Calculated properties

HISS gives the (100) surface of K2PtSb2 (Cmcm) (6.9 Å film) an ionisation energy of 3.29 eV.
HISS gives MnCo₂Bi₃S₆ (manganese cobalt bismuth sulfide) (C2/m) a magnetic moment of 0.35 μB per atom.
rev-vdW-DF2 predicts that a Te atom occupying a S lattice site (site 1 of 4) in Al₃Ga₅Se₄S₄ (P3m1) (substituted fraction x = 1/12) (remark: doubtful: it includes the strain energy of another functional's geometry) has a ΔE_sub of 1.33 eV.
DFT (r2SCAN) gives a neutral missing Pd atom in PdAg₂F₅ (palladium silver fluoride) (P1̄) (32 atoms per supercell) a total spin moment per cell of 0.000 Bohr magnetons.